gaseous PHBr2, name: dibromophosphine by PBE0-D3(BJ)//ωB97X-D3(BJ) (remark: not checked against measurements) -> AIE 9.22 eV, vertical electron affinity (VEA) 0.18 eV, EA_ad 1.70 eV, vertical detachment energy of the anion 3.75 eV
diamond cubic silicon, Se–vacancy pair, charge 0, spin 1, about C3v symmetry, nucleus: Si with 4 Si at 2.36 to 2.37 Å, 3.99 Å from the atom with the most spin, mean of 6 alike by r2SCAN on HSE06 geometries (remark: the ground state is unsure; the isotropic part lacks core polarization) -> isotropic hyperfine constant a(²⁹Si) -13.4 MHz, anisotropic part b of the silicon-29 hyperfine interaction (where A∥ = a + 2b) -2.02 MHz
amorphous InGaZnO4, O atom (bonded to 1 In, 1 Ga and 1 Zn; to 2 In and 1 Zn without the defect; 1.52 Å from the defect) at interstitial H (charge -1; as a hydroxyl; nearest metals Zn at 2.4 Å, Ga at 2.5 Å, Ga at 2.5 Å, In at 2.7 Å and Zn at 3.2 Å) by HSE06 on r2SCAN geometries (remark: such values missed their lab check; a learned potential made the glass; metals trap two of the electrons, and in HSE06 such forms are almost never as stable as charge +1; includes a lasting rearrangement of the glass) -> NQCC C_Q for ¹⁷O 4.03 MHz
tetragonal ZrO2:Mg,W (P42/nmc, 3.12% Mg and 3.12% W relative to all cations), no applied stress, one SQS realization with cell contents Zr30MgWO64 by r2SCAN+rVV10 (remark: not checked against measurements) -> shortest cell edge in the pseudocubic setting 5.079 angstrom, pseudocubic lattice parameter b_pc, with a_pc ≤ b_pc ≤ c_pc 5.081 angstrom, largest pseudocubic lattice parameter 5.220 angstrom